First-principles data

| compound | case | method | highest occupied level of the slab relative to the vacuum level before the reaction [eV] | vacuum-aligned lowest empty level of the slab before the surface reaction [eV] | slab HOMO energy vs. vacuum after reaction (any gas-phase product removed) [eV] | vacuum-aligned lowest empty level of the slab after reaction and purge of any gaseous product [eV] |
|---|---|---|---|---|---|---|
| α-cristobalite SiO2(101) with 4.9 single silanols per nm² | reaction O-AlMeCl* + H2O2 → O-AlCl(OMe)* + H2O (oxidant's insertion; following O-H* + AlMe2Cl → O-AlMeCl* + CH4; the grafted Al is bonded to one O and one OH of the surface), 1.63 nm² cell | r2SCAN+rVV10 | -7.32 | -1.82 | -6.81 | -1.88 |